DFT results

Calculations on a neutral vacant barium site in Ba$_{2}$CaMoO$_{6}$ (space group C2/m) (30-site supercell) with DFT (PBEsol) yield a mean radial displacement of the defect's first coordination shell (positive outward) of 0.130 angstrom and a largest host-atom relaxation distance of 0.369 angstrom.
Calculations on a neutral germanium-on-iridium antisite (6-fold site) in Ti$_{4}$Ir$_{7}$Ge$_{6}$ (space group Im-3m) (34-atom host supercell, chemical potentials taken from the elemental phases) with DFT (r2SCAN) yield an energy of formation of 5.08 eV.